Simulation summary

## bare Pnma-NiSi(010) (shortest cell edge along b), surface Si atom (bonded to 4 Ni and Si, and to C of the adsorbate; 0.2 Å above the adsorbate-free surface's top heavy atom) beside reacted CH2F2 (split into CH2F (on Si) and F (on Si)), coverage 0.89 per nm²
r2SCAN+rVV10 results
remark: the thin slab distorts; the surface is metastable, as it has a lower form; other products may be lower
minimum Si–Ni bond length: 2.29 Å
max. Si-Ni bond distance: 2.46 Å
internuclear distance of the silicon-silicon bond: 2.48 Å
Si–C bond length to the adsorbate: 1.91 Å